DFT results

NbTiSi2 in Cmmm (at the lattice parameters of HfTiSi2) was studied in LDA (remark: doubtful), where its Fermi-surface average of vF equals 4.039 10⁵ m/s.
Within vdW-DF-cx, AuCu3-type YIn3 in Pm-3m (remark: doubtful) is found to have a Fermi-surface average of vF of 6.547 10⁵ m/s.
Within LDA, CuCl2 in P4/mmm is found to have a Fermi-surface average of vF of 4.247 10⁵ m/s.
MnFeNi in Imm2 ((001) biaxial strain, ε = +2.4%) was studied in vdW-DF-cx (remark: doubtful), where its Fermi-surface average of vF equals 2.217 10⁵ m/s.